Formula; Symmetry; Method; Result
BiGa4Sb3; Pmm2; PET-MAD-S 1.6 (machine-learned potential); atomic volume 29.7 Å³/atom
Al4AsP3; P-43m; PET-OMat-S (machine-learned potential); "polycrystalline longitudinal sound velocity 7.220 km s⁻¹; v_t (polycrystal) 4.111 km s⁻¹; Debye temperature from elastic constants 489.2 K"